Simulation summary

[DFT-LDA] tetragonal (P42/nmc) Hf0.5Zr0.5O2 with La on 12.5% of the cation sites and Nb on 12.5% of the cation sites, stress-free, one quasi-random Hf12Zr12La4Nb4O64 cell (remark: the same calculation in r2SCAN+rVV10 missed its lab check): relative energy (polar Pca2_1 phase = 0) = -41.0 meV per formula unit
[DFT (PBEsol)] nickel-doped Hf0.5Zr0.5O2, antipolar orthorhombic phase (Pbca), 6.25% of cation sites doped, 3.12% of oxygen sites vacant as compensation, σ = 0, single SQS configuration, Hf15Zr15Ni2O62 (remark: not checked against measurements): relative energy (polar Pca2_1 phase = 0) = -5.7 meV per formula unit
[r²SCAN+rVV10] antipolar orthorhombic (Pbca) Hf0.5Zr0.5O2 with Gd on 6.25% of the cation sites, Ti on 3.12% of the cation sites and compensating vacancies on 1.56% of the O sites, stress-free, one quasi-random Zr15Hf14Gd2TiO63 cell (remark: not checked against measurements): relative energy (polar Pca2_1 phase = 0) = -11.0 meV per formula unit
[r²SCAN+rVV10] lutetium-doped ZrO2, antipolar orthorhombic phase (Pbca), 12.5% of cation sites doped, 3.12% of oxygen sites vacant as compensation, σ = 0, single SQS configuration, Zr28Lu4O62 (remark: not checked against measurements): relative energy (polar Pca2_1 phase = 0) = -11.0 meV per formula unit
[DFT (PBEsol)] charge-compensated Ni-doped tetragonal HfO2 (P42/nmc) with Ni on 6.25% of cation sites and vacancies on 3.12% of O sites, σ = 0, single SQS configuration, Hf30Ni2O62 (remark: the same calculation in r2SCAN+rVV10 missed its lab check; the tetragonal cell is distorted, and is tetragonal only on average): relative energy (polar Pca2_1 phase = 0) = 9.6 meV per formula unit
[r2SCAN meta-GGA] Ga/Ta co-doped tetragonal ZrO2 (P42/nmc) with 6.25% Ga and 6.25% Ta on the cation sites, σ = 0, single SQS configuration, Zr28Ga2Ta2O64 (remark: the same calculation in r2SCAN+rVV10 missed its lab check): relative energy (polar Pca2_1 phase = 0) = 1.2 meV per formula unit
[r2SCAN meta-GGA] tetragonal (P42/nmc) Hf0.5Zr0.5O2 with Dy on 18.8% of the cation sites and compensating vacancies on 4.69% of the O sites, stress-free, one quasi-random Hf13Zr13Dy6O61 cell (remark: the same calculation in r2SCAN+rVV10 missed its lab check; the polar phase is strongly distorted; a more distorted form of the stress-free polar phase is lower; the tetragonal cell is distorted, and is tetragonal only on average; nearer to cubic than to tetragonal): relative energy (polar Pca2_1 phase = 0) = -67.3 meV per formula unit
[DFT (PBEsol)] orthorhombic antipolar Hf0.5Zr0.5O2 (space group No. 61, Pbca) containing aluminum on 12.5% and tantalum on 12.5% of its cation sites, σ = 0, single SQS configuration, Hf12Zr12Al4Ta4O64 (remark: not checked against measurements): relative energy (polar Pca2_1 phase = 0) = 17.4 meV per formula unit
[r2SCAN meta-GGA] antipolar orthorhombic (Pbca) Hf0.5Zr0.5O2 with Y on 3.12% of the cation sites, Gd on 3.12% of the cation sites and compensating vacancies on 1.56% of the O sites, stress-free, one quasi-random Hf15Zr15YGdO63 cell (remark: not checked against measurements): relative energy (polar Pca2_1 phase = 0) = -9.2 meV per formula unit
[r²SCAN+rVV10] Hf0.5Zr0.5O2 in the monoclinic P21/c phase, Nb substituting on 6.25% of cation sites and N on 3.12% of anion sites, σ = 0, single SQS configuration, Hf15Zr15Nb2O62N2 (remark: not checked against measurements): relative energy (polar Pca2_1 phase = 0) = -45.2 meV per formula unit
[HSE06 on r²SCAN+rVV10 geometries] Gd/Ta co-doped tetragonal Hf0.5Zr0.5O2 (P42/nmc) with 3.12% Gd and 3.12% Ta on the cation sites, σ = 0, single SQS configuration, Hf15Zr15GdTaO64 (remark: the same calculation in r2SCAN+rVV10 missed its lab check): relative energy (polar Pca2_1 phase = 0) = 48.0 meV per formula unit
[r²SCAN+rVV10] charge-compensated Pb-doped tetragonal HfO2 (P42/nmc) with Pb on 3.12% of cation sites and vacancies on 1.56% of O sites, σ = 0, single SQS configuration, Hf31PbO63 (remark: this method missed its lab check; the tetragonal cell is distorted, and is tetragonal only on average): relative energy (polar Pca2_1 phase = 0) = 60.3 meV per formula unit
[DFT (PBEsol)] P21/c monoclinic phase of ZrO2 with Pb dopants at 9.38% of cation sites and charge-neutralizing O vacancies at 4.69% of sites, σ = 0, single SQS configuration, Zr29Pb3O61 (remark: not checked against measurements): relative energy (polar Pca2_1 phase = 0) = -13.8 meV per formula unit
[r2SCAN meta-GGA] non-polar orthorhombic (Pbcn) HfO2 with Mo on 6.25% of the cation sites and charge-compensating vacancies on 3.12% of the cation sites, σ = 0, single SQS configuration, Hf29Mo2O64 (remark: not checked against measurements): relative energy (polar Pca2_1 phase = 0) = 6.6 meV per formula unit
[DFT (PBEsol)] P21/c monoclinic phase of ZrO2 with Mg dopants at 3.12% of cation sites and charge-neutralizing O vacancies at 1.56% of sites, σ = 0, single SQS configuration, Zr31MgO63 (remark: not checked against measurements): relative energy (polar Pca2_1 phase = 0) = -51.2 meV per formula unit
[r2SCAN meta-GGA] La/Ta co-doped orthorhombic Pbcn HfO2 with 3.12% La and 3.12% Ta on the cation sites, σ = 0, single SQS configuration, Hf30LaTaO64 (remark: not checked against measurements): relative energy (polar Pca2_1 phase = 0) = 10.5 meV per formula unit
[HSE06 on r²SCAN+rVV10 geometries] antipolar orthorhombic (Pbca) Hf0.5Zr0.5O2 with Al on 12.5% of the cation sites, Ti on 6.25% of the cation sites and compensating vacancies on 3.12% of the O sites, stress-free, one quasi-random Hf13Zr13Al4Ti2O62 cell (remark: not checked against measurements; a more distorted form of the stress-free polar phase is lower): relative energy (polar Pca2_1 phase = 0) = 23.9 meV per formula unit
[DFT-LDA] Hf0.5Zr0.5O2, tetragonal, S.G. P42/nmc, N on 9.38% of anion sites, compensating O vacancies on 4.69% of O sites, σ = 0, single SQS configuration, Hf16Zr16O55N6 (remark: the same calculation in r2SCAN+rVV10 missed its lab check; a more distorted form of the stress-free polar phase is lower): relative energy (polar Pca2_1 phase = 0) = -61.8 meV per formula unit
[DFT (PBEsol)] Al/Ta co-doped orthorhombic Pbcn Hf0.5Zr0.5O2 with 6.25% Al and 6.25% Ta on the cation sites, σ = 0, single SQS configuration, Hf14Zr14Al2Ta2O64 (remark: not checked against measurements): relative energy (polar Pca2_1 phase = 0) = 45.6 meV per formula unit
[r²SCAN+rVV10] nickel-doped ZrO2, antipolar orthorhombic phase (Pbca), 9.38% of cation sites doped, 4.69% of oxygen sites vacant as compensation, σ = 0, single SQS configuration, Zr29Ni3O61 (remark: not checked against measurements): relative energy (polar Pca2_1 phase = 0) = -12.0 meV per formula unit
[r²SCAN+rVV10] non-polar orthorhombic (Pbcn) HfO2 with B on 12.5% of the cation sites and compensating vacancies on 3.12% of the O sites, stress-free, one quasi-random Hf28B4O62 cell (remark: not checked against measurements): relative energy (polar Pca2_1 phase = 0) = 95.3 meV per formula unit
[r2SCAN meta-GGA] non-polar orthorhombic (Pbcn) ZrO2 with Mo on 12.5% of the cation sites and charge-compensating vacancies on 6.25% of the cation sites, σ = 0, single SQS configuration, Zr26Mo4O64 (remark: not checked against measurements): relative energy (polar Pca2_1 phase = 0) = 10.9 meV per formula unit
[HSE06 on r²SCAN+rVV10 geometries] antipolar Hf0.5Zr0.5O2 (orthorhombic, Pbca, No. 61) with cation-site occupancies of 12.5% Y and 6.25% Ce and a compensating O-site vacancy fraction of 3.12%, σ = 0, single SQS configuration, Hf13Zr13Y4Ce2O62 (remark: not checked against measurements; the polar phase is strongly distorted; a more distorted form of the stress-free polar phase is lower): relative energy (polar Pca2_1 phase = 0) = 13.0 meV per formula unit
[DFT (PBEsol)] gadolinium and silicon co-doped monoclinic ZrO2 (P21/c) on 12.5% and 6.25% of cation sites respectively, with 3.12% of O sites vacant for charge compensation, σ = 0, single SQS configuration, Zr26Gd4Si2O62 (remark: not checked against measurements; the polar phase is strongly distorted): relative energy (polar Pca2_1 phase = 0) = -6.2 meV per formula unit
[DFT-LDA] antipolar Hf0.5Zr0.5O2 (orthorhombic, Pbca, No. 61) with cation-site occupancies of 3.12% Y and 3.12% Sc and a compensating O-site vacancy fraction of 1.56%, σ = 0, single SQS configuration, Hf15Zr15YScO63 (remark: not checked against measurements): relative energy (polar Pca2_1 phase = 0) = -12.4 meV per formula unit
[r²SCAN+rVV10] charge-compensated Gd-doped tetragonal Hf0.5Zr0.5O2 (P42/nmc) with Gd on 6.25% of cation sites and vacancies on 1.56% of O sites, σ = 0, single SQS configuration, Hf15Zr15Gd2O63 (remark: this method missed its lab check): relative energy (polar Pca2_1 phase = 0) = 15.6 meV per formula unit
[DFT-LDA] monoclinic ZrO2 (P21/c) alloyed with Y and Nb at 12.5% and 12.5% of the metal sites, respectively, σ = 0, single SQS configuration, Zr24Y4Nb4O64 (remark: not checked against measurements): relative energy (polar Pca2_1 phase = 0) = -22.9 meV per formula unit
[HSE06 on r²SCAN+rVV10 geometries] ZrO2 in the monoclinic P21/c phase, Y substituting on 12.5% of cation sites and F on 6.25% of anion sites, σ = 0, single SQS configuration, Zr28Y4O60F4 (remark: not checked against measurements): relative energy (polar Pca2_1 phase = 0) = -57.5 meV per formula unit
[HSE06 on r²SCAN+rVV10 geometries] antipolar orthorhombic (Pbca) ZrO2 with Ta on 3.12% of the cation sites and N on 1.56% of the anion sites, stress-free, one quasi-random Zr31TaO63N cell (remark: not checked against measurements): relative energy (polar Pca2_1 phase = 0) = -5.9 meV per formula unit
[HSE06 on r²SCAN+rVV10 geometries] ytterbium-doped ZrO2, antipolar orthorhombic phase (Pbca), 6.25% of cation sites doped, 1.56% of oxygen sites vacant as compensation, σ = 0, single SQS configuration, Zr30Yb2O63 (remark: not checked against measurements): relative energy (polar Pca2_1 phase = 0) = -3.4 meV per formula unit
[r²SCAN+rVV10] antipolar orthorhombic (Pbca) ZrO2 with Bi on 12.5% of the cation sites and compensating vacancies on 3.12% of the O sites, stress-free, one quasi-random Zr28Bi4O62 cell (remark: not checked against measurements): relative energy (polar Pca2_1 phase = 0) = 1.4 meV per formula unit
[DFT-LDA] P21/c monoclinic phase of Hf0.5Zr0.5O2 with Mn dopants at 9.38% of cation sites and charge-neutralizing O vacancies at 4.69% of sites, σ = 0, single SQS configuration, Zr15Hf14Mn3O61 (remark: not checked against measurements): relative energy (polar Pca2_1 phase = 0) = -33.3 meV per formula unit